Calculated properties

At the r²SCAN level, Mg$_4$Pd$_2$GaAl in P$\bar{6}$2m shows a relative energy E$_{rel}$ (reference: P$\bar{6}$m2 ordering) of -2.596 meV/atom.
According to PBEsol+DMFT, ordered FeS$_{0.25}$Te$_{0.75}$ in P4mm has a largest persistent d-electron local moment in the paramagnet of 1.785 μB, a largest equal-time local magnetic moment of any d shell of 2.333 μB and a m*/m$_{band}$ of 3.615.
At the r²SCAN level, Sc$_3$Hf$_2$TiIr$_6$ in Cmmm shows a theoretical density of 14.06 g/cm^3, an average distance from each atom to its closest neighbor of 2.757 angstrom, a length of lattice vector a of 4.370 angstrom, a lattice constant b of 13.11 angstrom, a unit-cell parameter c of 6.979 angstrom and a mean distance between the titanium site and the 14 closest atoms of 2.944 angstrom.
According to GGA-PBEsol, Cs$_2$RbFeF$_6$ in I4/m (remark: doubtful) has a theoretical E$_g$ of 1.6 eV.
At the SevenNet-l3i5 (machine-learned potential) level, PbSnZn$_2$Se$_4$ in R3m (remark: doubtful: this method may have relaxed the cell to another structure than the given one) shows a min. optical phonon freq. at Γ (imag. as negative) of -30.24 1/cm.
According to rMS-RPBEl, V2Pt3Zn in P4/mmm (+1.6% biaxial strain in the (110) plane, other dimensions held) has a near-Fermi-level density of states (DOS, window half-width ≈ 0.2 eV) of 0.586 states/eV per atom.
According to r²SCAN, LaCuCoP2 in I-4m2 (remark: doubtful: it relaxed to a cell whose proportions differ from the given one's by over 8%) has a near-Fermi-level density of states (DOS, window half-width ≈ 0.2 eV) of 0.668 states/eV per atom.
According to MACE-MPA-0 (machine-learned potential), SnSi4CGe4 in I-4m2 has a G$_H$ of 23.04 GPa, an aggregate Young's modulus Y (VRH) of 62.67 GPa, a C11 of 107.3 GPa, a C12 of 43.30 GPa, a C13 of 66.52 GPa and a C33 of 109.9 GPa.
According to HSE, Li$_2$MnCl$_4$ in I$\bar{4}$ (parallel spin alignment) has a net magnetization of 0.7 μ_B/atom.
At the SevenNet-l3i5 (machine-learned potential) level, Pd$_3$Cu$_3$Au$_2$ in Cmmm ((001) in-plane biaxial strain of -1%) shows a strain energy of 1.281 meV/atom and a mean biaxial stress (tension positive) of -1.430 GPa.
According to HSE, Hg$_2$TlAlCl$_4$ in Cm has a theoretical smallest valence-to-conduction band gap at the same k-point of 1.717 eV and a reciprocal of the direction-averaged inverse hole effective mass of 0.191 m_0.
According to TASK, Sr5S4Se in C2/m has a theoretical smallest valence-to-conduction band gap at the same k-point of 4.189 eV.
At the r²SCAN level, Ca$_2$TiO$_4$ in I4/mmm shows a theoretical density of 3.658 g/cm^3, an average distance from each atom to its closest neighbor of 2.026 angstrom, a length of lattice vector a of 3.822 angstrom, a unit-cell parameter c of 11.93 angstrom and a mean distance between the titanium site and the 6 closest atoms of 1.932 angstrom.
According to HSE, W2AlC in P63/mmc has a near-Fermi-level density of states (DOS, window half-width ≈ 0.2 eV) of 0.400 states/eV per atom, a G$_H$ of 131.1 GPa, an aggregate Young's modulus Y (VRH) of 331.1 GPa, a C11 of 386.2 GPa, a C12 of 112.5 GPa and a C13 of 175.1 GPa.
At the GGA-PBEsol level, Ag$_5$PO$_4$F$_2$ in Amm2 (uniaxially strained by -1.5% along [100]) shows an atomic volume of 14 Å^3/atom.
At the SevenNet-l3i5 (machine-learned potential) level, LuZnGe in P63/mmc shows an atomic volume of 19 Å^3/atom.
At the HSE level, HgMg$_5$Se$_4$Te$_2$ in P3m1 shows a theoretical smallest valence-to-conduction band gap at the same k-point of 1.395 eV.
At the HSE level, Si2H12B2N2 in P21/c shows a theoretical E$_g$ of 5.3 eV.
According to HSEsol, Cd$_5$S$_2$Se$_2$Te in P1 (ordered, space group Cm, 58% unlike pairs) has a near-Fermi-level density of states (DOS, window half-width ≈ 0.4 eV) of 0.063 states/eV per atom.
At the rVV10 level, C$_4$MnNS$_5$ in C2/c (P = 2 GPa) shows an atomic volume of 19 Å^3/atom.
At the MACE-MPA-0 (machine-learned potential) level, Mn2B in I4/mcm shows an E$_f$ of -0.5 eV/atom. As measured, it has a formation enthalpy of -91.6 kJ/mol (tetragonal, 298 K).
According to r2SCAN+rVV10, Ti$_3$WSe$_3$Te$_5$ in P3m1 has an E$_f$ of -0.7 eV/atom.
At the WC level, CaLaAgSe3 in P21/m (remark: doubtful: it includes the strain energy of another functional's geometry) shows an E$_f$ of -1.5 eV/atom.
According to HSE, La$_2$S$_2$Te in Immm has an E$_f$ of -2.2 eV/atom.
At the rev-vdW-DF2 level, Sn$_2$PtS$_6$ in C2/m shows a reciprocal of the direction-averaged inverse hole effective mass of 0.535 m_0.
At the rVV10 level, FeIr6Cu in P4/mmm shows an atomic volume of 14 Å^3/atom.
According to r2SCAN+D3(BJ), C$_{18}$H$_{16}$N$_4$O$_2$ in P$\bar{1}$ (P = 2 GPa) has a theoretical smallest valence-to-conduction band gap at the same k-point of 1.669 eV.
According to CHGNet 0.3.0 (machine-learned potential), FeSeO$_4$ (iron(II) selenate) in Cmcm (remark: not the ground state; doubtful: it relaxed to a cell whose proportions differ from the given one's by over 8%) has an atomic volume of 12 Å^3/atom.
At the GGA-PBEsol level, Cd5Be3S7Te in Cm (-3% uniaxial strain along [010]) shows an atomic volume of 21 Å^3/atom.
At the r²SCAN level, Rb$_3$NbSe$_3$Te in Cmc2$_1$ (ordered, space group Cm, 40% unlike pairs) shows an E$_f$ of -1.2 eV/atom.
According to optB88-vdW+U, CaCrF$_6$ in R$\bar{3}$m has a near-Fermi-level density of states (DOS, window half-width ≈ 0.2 eV) of 0.483 states/eV per atom, a spin polarization near the Fermi level of 100 % and a maximum local spin moment of 2.186 μB.
At the r²SCAN level, Ni$_6$CoSi$_7$ in P4/mmm shows a min. optical phonon freq. at Γ (imag. as negative) of 45.55 1/cm.